DFT results

Compound	Space group	Functional	Remark	Bulk modulus B [GPa]
PtNi2Cu4	No. 160	PET-OMat-S (machine-learned potential)	-	174
In4SiCS2	No. 121	PBE0+SOC	-	71
V6Mo	R-3	DFT-PBEsol	-	210
TaW3GeSi7	No. 99	DFT-PBEsol	-	217
WRu2Pt	No. 63	DFT-PBEsol	-	339
BeZn4S5	R3m	DFT-PBEsol	-	82
Nb3VMo2Si2	No. 25	DFT-r2SCAN	-	216
RuCo4Ni	Amm2	MACE-MPA-0 (machine-learned potential)	-	215
Y3Pd2Ga3Ge	P-62m	PET-OMat-S (machine-learned potential)	-	79
Hf2TiNbN4	No. 119	MACE-MPA-0 (machine-learned potential)	-	278
V5RuFe4	No. 123	DFT-PBEsol	-	239
Ca2AuO2Cl	No. 166	DFT-r2SCAN	-	66
Ba3ZnHgP4	Cm	PET-OMAD-S (machine-learned potential)	-	46
TaRuSi	No. 62	DFT-PBEsol	-	260
Ag5Al6	No. 12	PET-OMat-S (machine-learned potential)	-	85
Mg2Y2AgAu3	I4mm	MACE-MPA-0 (machine-learned potential)	-	61
CrTaC2	No. 123	DFT-PBEsol	-	284
GaTeSiAs	No. 156	SevenNet-0+D3(BJ) (machine-learned potential)	doubtful: it relaxed to a cell whose proportions differ from the given one's by over 8%	33
RhCu	No. 141	DFT-PBEsol	-	226
Zr3Co2Ga4	C2/m	MACE-MPA-0 (machine-learned potential)	-	118
La2SnO5	No. 55	MACE-MPA-0 (machine-learned potential)	-	143
FeNi2	No. 139	PET-OMat-S (machine-learned potential)	-	164
SnGe3STeSe2	No. 6	DFT-PBEsol	-	46
NiAgBi2	No. 164	DFT (LDA)	-	93
Ga2AlAs3	P31m	DFT-PBEsol	-	70
KRuS3	No. 166	PET-OMat-S (machine-learned potential)	-	24
Ag2CdSnS3Se	No. 8	PET-OMat-S+D3(BJ) (machine-learned potential)	-	55
BaPt2Cu3	No. 191	DFT-r2SCAN	-	112
AgFeRh4AlGa	No. 119	PET-OMat-S (machine-learned potential)	-	182
Cd3SnAt8	No. 6	r2SCAN+rVV10	-	18
Sc6RuIr4	Immm	MACE-MPA-0 (machine-learned potential)	-	139
Cu2FeAlO4	No. 164	DFT-PBEsol	doubtful	191